reaction Al(N(CH3)2)(Cp)* → Al(Cp)* + N(CH3)2* on Al/Cu-terminated η2-CuAl(001) (axes b < c < a) by RPBE//rev-vdW-DF2 (remark: no saddle was found on the path) → E_max(proposed path) − E(adsorbed reactant) 0.53 eV
reaction Ru(dmbd)(CO)3* → Ru(dmbd)(CO)2* + CO* on Ru(10-15) precovered with 5.9 CO per nm², 1.69 nm² cell, dmbd: 2,3-dimethylbutadiene by optB88-vdW//rev-vdW-DF2 (remark: the same calculation in rev-vdW-DF2 missed its lab check on clean surfaces' barriers; no saddle, and the path may rise further) → E_max(proposed path) − E(adsorbed reactant) 0.25 eV
*BBr2 → *BBr + *Br over Mo(111) by r²SCAN+rVV10//rev-vdW-DF2 (remark: the same calculation in rev-vdW-DF2 missed its lab check; no saddle was found on the path; a reactant or product has no intact minimum; further bonds break past the saddle) → E_max(proposed path) − E(adsorbed reactant) 0.00 eV
RhH(CO)4(a) → RhH(CO)3(a) + CO(a) on Rh(111) precovered with 6.0 × 10¹⁴ NH/cm², surface cell area 1.01 nm² by r²SCAN+rVV10//rev-vdW-DF2 (remark: the same calculation in rev-vdW-DF2 missed its lab check on clean surfaces' barriers; a bond is so stretched that an adsorbate may be little more than its pieces; the layer rearranges into a higher form than its reference, and a lower one may exist; an adsorbed state may be short-lived; it may split as it lands; no saddle, as the path falls straight to the products; the slab's lower magnetic state isn't used) → E_max(proposed path) − E(adsorbed reactant) 0.14 eV
chlorine loss from adsorbed SiHCl2 (SiHCl2* → SiHCl* + Cl*) on the Si/Ti-terminated C54-TiSi2(131) slab with bulk axes a < b < c by r²SCAN+rVV10//rev-vdW-DF2 (remark: the same calculation in rev-vdW-DF2 missed its lab check; no saddle, as the path falls straight to the products; the top lies below the separated reactants or products) → E_max(proposed path) − E(adsorbed reactant) -0.23 eV
elementary step SiHOC(CF3)(CHC(CF3)(O))* → SiOC(CF3)(CHC(CF3)(O))* + H* over the Ir(100) slab by r²SCAN+rVV10//rev-vdW-DF2 (remark: the same calculation in rev-vdW-DF2 missed its lab check; the barrier may be far too high, as the top wasn't joined to the reactant; no saddle, as the path falls straight to the products) → E_max(proposed path) − E(adsorbed reactant) 0.81 eV
surface reaction MoO2Br2_ads → MoOBr2_ads + O_ads on tetragonal MoSi2(110) terminated by both Mo and Si atoms by rev-vdW-DF2 (remark: this method missed its lab check; it probably has a faster way to split; no saddle, as the path falls straight to the products) → E_max(proposed path) − E(adsorbed reactant) 0.22 eV, E_max(proposed path) − E(gas-phase reactant) -3.75 eV
reaction NiCp(NO)* → Ni(cyclo[CCHCHCHCH])(NO)* + H* on Ni-terminated δ-Ni2Si(100) (axes b < a < c) precovered with 3.8 Cl per nm², surface cell area 1.05 nm² by RPBE//rev-vdW-DF2 (remark: the layer rearranges into a higher form than its reference, and a lower one may exist; an adsorbate's ring lies on the surface, and has nearly left its metal; no saddle was found on the path) → E_max(proposed path) − E(adsorbed reactant) 1.60 eV
reaction Al(CH3CH(CH2)CH3)3* → Al(CH3CH(CH2)CH3)2* + CH3CH(CH2)CH3* on Al-terminated θ-CuAl2(001) precovered with 1.6 hfac per nm², 1.83 nm² cell, hfac: hexafluoroacetylacetonate by RPBE//rev-vdW-DF2 (remark: the surface itself rearranges; it may split as it lands; the barrier may be far too high, as the top wasn't joined to the reactant; no saddle, as the path falls straight to the products; the reactant is unbound in this method, so this means little) → E_max(proposed path) − E(adsorbed reactant) 1.45 eV
Ni(acac)* → Ni* + acac* on the Ni/Si-terminated NiSi(111) surface, acac: acetylacetonate by RPBE//rev-vdW-DF2 (remark: no saddle was found on the path) → E_max(proposed path) − E(adsorbed reactant) 0.08 eV
the reaction Al(CH3)2Cl* → Al(CH3)Cl* + CH3* on Al-terminated Al3Ta(110) precovered with 17.9 Ta per nm², 1.4 nm² cell by RPBE//rev-vdW-DF2 (remark: a bond is so stretched that an adsorbate may be little more than its pieces; an adsorbed state may be short-lived; it may split as it lands; no saddle, as the path falls straight to the products; further bonds break past the saddle) → E_max(proposed path) − E(adsorbed reactant) 0.04 eV
reaction Al(EtCp)I* → AlI* + (EtCp)* on Al-terminated Ni2Al3(10-11) by optB88-vdW//rev-vdW-DF2 (remark: the same calculation in rev-vdW-DF2 missed its lab check; no saddle, as the path falls straight to the products) → E_max(proposed path) − E(adsorbed reactant) 0.15 eV
the reaction Co(tmeda)Cl2* → Co(tmeda)Cl* + Cl* on Si-terminated CoSi2(111) precovered with 6.1 I per nm², 1.49 nm² cell, tmeda: tetramethylethylenediamine by r²SCAN+rVV10//rev-vdW-DF2 (remark: the same calculation in rev-vdW-DF2 missed its lab check on clean surfaces' barriers; an adsorbed state may be short-lived; the layer rearranges into a higher form than its reference, and a lower one may exist; the search may have missed a lower arrangement of the layer; no saddle, and the path may rise further) → E_max(proposed path) − E(adsorbed reactant) 0.09 eV
reaction Al(CH3CH(CH2)CH3)(Cp)* → Al(Cp)* + CH3CH(CH2)CH3* on Al-terminated γ-TiAl(110) by RPBE//rev-vdW-DF2 (remark: no saddle, as the path falls straight to the products) → E_max(proposed path) − E(adsorbed reactant) 0.09 eV
SiHCl3* → SiCl3* + H* over Si-terminated NiSi2(111) in the presence of 5.2 CH2CHCH2 per nm², surface cell area 1.15 nm² by r²SCAN+rVV10//rev-vdW-DF2 (remark: the same calculation in rev-vdW-DF2 missed its lab check on clean surfaces' barriers; the surface itself rearranges; the layer has a lower arrangement that the search missed; the search may have missed a lower arrangement of the layer; no saddle was found on the path) → E_max(proposed path) − E(adsorbed reactant) 1.09 eV